Calculated properties

formula & space group & case & theory & remark & ionization energy [eV] \\
\hline
gray As & R-3m, no. 166 & two-dimensional crystal, 1 layer & r2SCAN+D3(BJ) & - & 5.68 \\
orthorhombic Ca2SiS4 & Fddd, no. 70 & (001)-oriented surface, 11.2 Å film & GGA-PBEsol & - & 6.06 \\
monoclinic ordered Cd0.75Zn0.25S0.75Se0.25 & Cm, no. 8 & (010)-oriented surface, 8.1 Å film & HSE & - & 6.65 \\
trigonal ZnHg2STe2 & P3m1, no. 156 & (11-20)-oriented surface, 8.7 Å film & GGA-PBEsol & - & 5.26 \\
monoclinic Zn2SnCs2Te4 & C2/m, no. 12 & (010)-oriented surface, 4.5 Å film & GGA-PBEsol & - & 4.23 \\
orthorhombic ordered Cd0.6Zn0.4S0.6Se0.4 & Imm2, no. 44 & (100)-oriented surface, 8.1 Å film & DFT-LDA & - & 5.83 \\
ordered GeSe0.25S0.25Te0.5 & - & two-dimensional crystal & DFT-LDA & doubtful & 4.43 \\
tetragonal PbCsCl2Br & P4/mbm, no. 127 & (100)-oriented surface, 7.7 Å film & r²SCAN & - & 6.28 \\